Calculated properties

Al1 N3 Sc2 in P-3m1, +1.6% isotropic strain within the (0001) plane / DFT (r2SCAN) / a-axis length 3.141 Å / cell length c 7.488 Å / volumetric mass density 4.125 g/cm3 / mean nearest-neighbour distance 2.185 Å / shortest center-to-vertex distance in the Al coordination polyhedron 2.132 Å / maximum first-shell Al–neighbour separation r_max 2.132 Å